{"compound": "one Cu atom on free-standing graphene with a divacancy", "system": "where it lands", "method": "r²SCAN+rVV10", "remark": "this method missed its lab check", "out-of-plane distance from the center plane of the sheet [Å]": 0.00}
{"compound": "isolated V atom on a suspended pristine 1H-WS₂ monolayer", "system": "at the relaxed adatom position", "method": "r²SCAN+rVV10", "remark": "this method missed its lab check", "out-of-plane distance from the center plane of the sheet [Å]": 2.87}
{"compound": "one Zr atom on free-standing graphene with a trivacancy", "system": "where it lands", "method": "r²SCAN+rVV10", "remark": "this method missed its lab check", "out-of-plane distance from the center plane of the sheet [Å]": 0.32}
{"compound": "one Nb atom on an ideal, vacancy-free GaS ML membrane (freestanding)", "system": "at the relaxed adatom position", "method": "r²SCAN+rVV10", "remark": "this method missed its lab check", "out-of-plane distance from the center plane of the sheet [Å]": 4.18}
{"compound": "one strontium atom on free-standing monolayer 1H-WS₂ with one tungsten vacancy", "system": "at the relaxed adatom position", "method": "r²SCAN+rVV10", "remark": "this method missed its lab check", "out-of-plane distance from the center plane of the sheet [Å]": 3.34}
{"compound": "one Au atom on free-standing pristine monolayer 1H-MoTe2", "system": "at the transition state for passing through", "method": "r²SCAN+rVV10", "out-of-plane distance from the center plane of the sheet [Å]": 2.22, "net Bader charge of Au [e]": -0.39, "Hirshfeld atomic spin moment, Au [μ_B]": 0.10, "total magnetic moment [μ_B]": 1, "shortest Au-Te distance [Å]": 2.52, "shortest Au-Mo distance [Å]": 2.77}
{"compound": "single V atom on a pristine graphene monolayer without a substrate", "system": "saddle-point geometry for through-sheet diffusion", "method": "r²SCAN+rVV10", "out-of-plane distance from the center plane of the sheet [Å]": 0.24, "net Bader charge of V [e]": 1.53, "Hirshfeld atomic spin moment, V [μ_B]": 1.32, "total magnetic moment [μ_B]": 1, "shortest V-C distance [Å]": 1.89, "deformation energy of the sheet [eV]": 13.05}
{"compound": "single Cu atom on free-standing ML 1H-MoS₂ with a pair of nearest-neighbour vacant S columns", "system": "saddle-point geometry for through-sheet diffusion", "method": "r²SCAN+rVV10", "out-of-plane distance from the center plane of the sheet [Å]": 0.00, "net Bader charge of Cu [e]": 0.06, "Hirshfeld atomic spin moment, Cu [μ_B]": 0.09, "total magnetic moment [μ_B]": 1, "shortest Cu-Mo distance [Å]": 2.26, "shortest Cu-S distance [Å]": 2.43}